First-principles data

Task: estimate the DFT (LDA) result for the C54 TiSi₂ (011) twin boundary with Mn substituting for Ti (coverage of 0.88 solute atoms per nm², with c the longest axis and a the shortest) (remark: the solute's site lies off the boundary plane; the functionals differ on the solute's moment).
Answer: local magnetic moment on the Mn solute 0.00 Bohr magnetons

Q: What does DFT-PBEsol give for the L12 Al₃Sc Σ5 (210)[001] symmetric tilt boundary with Mn replacing Sc (segregant areal density 2.68 nm^-2)?
A: The local magnetic moment on the Mn solute is 2.79 Bohr magnetons.

Task: estimate the DFT (LDA) result for the manganese-containing Σ = 3 (111)[11̄0] symmetrical tilt (coherent twin) boundary in face-centred cubic Cu (occupying Cu lattice sites, 1.51 solutes per nm²) (remark: the solute's site lies off the boundary plane).
Answer: local magnetic moment on the Mn solute 3.37 Bohr magnetons

Task: estimate the DFT (LDA) result for Mn on the Si site at the (110) twin boundary in MnP-type NiSi (segregant areal density 1.47 nm^-2).
Answer: local magnetic moment on the Mn solute 3.21 Bohr magnetons

Task: estimate the DFT-r2SCAN result for manganese replacing molybdenum at a (112)[11̄0] symmetrical tilt boundary in C11b MoSi₂ (segregant areal density 4.89 nm^-2) (remark: the functionals differ on the solute's moment).
Answer: local magnetic moment on the Mn solute 1.28 Bohr magnetons

Q: What does DFT (LDA) give for Mn at the Σ7(321)[1̄11] symmetric tilt GB in fcc Ir (occupying Ir lattice sites, 1.21 solutes per nm²)?
A: The local magnetic moment on the Mn solute is 2.52 Bohr magnetons.

Q: What does DFT (LDA) give for substitutional Mn on the Ru site at the Σ5(310)[001] symmetric tilt grain boundary of CsCl-type RuAl (segregant areal density 3.55 nm^-2)?
A: The local magnetic moment on the Mn solute is 3.22 Bohr magnetons.

Q: What does DFT-PBEsol give for the manganese-containing Σ = 3 (111)[11̄0] symmetrical tilt (coherent twin) boundary in face-centred cubic Rh (occupying Rh lattice sites, 1.33 solutes per nm²)?
A: The local magnetic moment on the Mn solute is 2.89 Bohr magnetons.

Task: estimate the DFT-PBEsol result for Mn at the symmetric (112̄2)[11̄00] tilt GB in Ru (hcp) (occupying Ru lattice sites, 4.23 solutes per nm²).
Answer: local magnetic moment on the Mn solute 2.26 Bohr magnetons

Q: What does DFT (LDA) give for the (112) symmetric tilt grain boundary about the [11̄0] axis in θ-CuAl₂, with Mn replacing Al (segregant areal density 1.21 nm^-2) (remark: may include another fault beside the boundary; a lower structure may exist)?
A: The local magnetic moment on the Mn solute is 3.02 Bohr magnetons.

Q: What does DFT-PBEsol give for Mn at the symmetric Σ9 (114)[11̄0] tilt GB in Mo (bcc) (occupying Mo lattice sites, 1.19 solutes per nm²) (remark: the functionals differ on the solute's moment)?
A: The local magnetic moment on the Mn solute is 0.00 Bohr magnetons.